According to harmonic transition-state theory on RPBE//rev-vdW-DF2, Ir(CH2CHCH2)3* → Ir(CH2CHCH2)2* + CH2CHCH2* on NH-precovered Ir(111) (3.7 NH/nm²) (surface cell area 1.61 nm²) (remark: the layer rearranges into a lower form than its reference; counts from the reactant's rearranged layer; the top may be too high, as its layer is in a higher form than the reactant's; the search may have missed a lower arrangement of the layer; DFT didn't follow the whole path; the saddle is mainly another motion than the bond's breaking; may be too fast, as any rise to the separated fragments isn't counted; the reactant is unbound in this method, so this means little) has a log10(k1/s⁻¹), forward step, T = 200 °C of 2.7, a log10(k1/s⁻¹), forward step, T = 300 °C of 4.6 and a log10(k1/s⁻¹), forward step, T = 400 °C of 5.9.
At the harmonic transition-state theory on r2SCAN+rVV10//rev-vdW-DF2 level, the reaction HCOOH* → CHOH* + O* on Ru(0001) precovered with 1.3 cod per nm² (1.59 nm² cell, cod: 1,5-cyclooctadiene) (remark: the same calculation in rev-vdW-DF2 missed its lab check on clean surfaces' barriers) shows a log10(k1/s⁻¹), forward step, T = 200 °C of 5.5, a log10(k1/s⁻¹), forward step, T = 300 °C of 6.6 and a log10(k1/s⁻¹), forward step, T = 400 °C of 7.4.
At the harmonic transition-state theory on r2SCAN+rVV10//rev-vdW-DF2 level, the surface reaction MoO2Cl2_ads → MoO2Cl_ads + Cl_ads on Mo(321) with 7.2 × 10¹⁴ cm⁻² of preadsorbed CO (surface cell area 1.11 nm²) (remark: the same calculation in rev-vdW-DF2 missed its lab check on clean surfaces' barriers; the layer rearranges into a higher form than its reference, and a lower one may exist; it may split as it lands; the barrier may be too high, as the path starts above the reactants' lowest state; the surface itself rearranges; may be too fast, as any rise to the separated fragments isn't counted) shows a log10(k1/s⁻¹), forward step, T = 200 °C of 6.6, a log10(k1/s⁻¹), forward step, T = 300 °C of 7.7 and a log10(k1/s⁻¹), forward step, T = 400 °C of 8.5.
According to harmonic transition-state theory on r2SCAN+rVV10//rev-vdW-DF2, PH3(a) → PH2(a) + H(a) on the Rh(100) facet (remark: the same calculation in rev-vdW-DF2 missed its lab check on barriers; the saddle is mainly another motion than the bond's breaking) has a log10(k1/s⁻¹), forward step, T = 200 °C of 12.2, a log10(k1/s⁻¹), forward step, T = 300 °C of 12.2, a log10(k1/s⁻¹), forward step, T = 400 °C of 12.2, a log10 of the reverse rate constant in s⁻¹ at 300 °C, per site at unit coverages of 3.1 and a log10 of the reactive uptake coefficient per gas-surface collision at T = 300 °C of 0.0.